{"formula": "interstitial O near the SiO₂ interfaces with the +c and −c polar faces of 4H-SiC (interface model 3)", "case": "interface 1, SiO₂ against the Si face ((0001)) of 4H-SiC, 5.6 Å into the 4H-SiC, bonded to 1 C and 2 Si when charged +2, to 4 Si when charged -2", "xc": "HSE06 hybrid DFT", "remark": "one site in one model; one charge is only metastable; a charge may be bound only by the small cell; this method missed its lab check", "transition level above valence band of 4H-SiC (0/-1) [eV]": 3.59, "transition level below conduction band of 4H-SiC (0/-1) [eV]": -0.46, "transition level above valence band of amorphous SiO2 (0/-1) [eV]": 6.03, "transition level below conduction band of amorphous SiO2 (0/-1) [eV]": 1.44}
{"formula": "carbon interstitial (C_i) in the vicinity of the Al₂O₃–4H-SiC(0001) interface", "case": "a-Al₂O₃ on 4H-SiC(000-1), C face, interface 2, 4.0 Å into the Al₂O₃, neighbours 1 Al, 2 O at q = +2, 5 Al at q = -4", "xc": "HISS", "remark": "one site in one model; includes a wider rearrangement of the stack; its depth differs with its charge; the same calculation in HSE06 missed its lab check", "transition level above valence band of 4H-SiC (0/-3) [eV]": 2.80}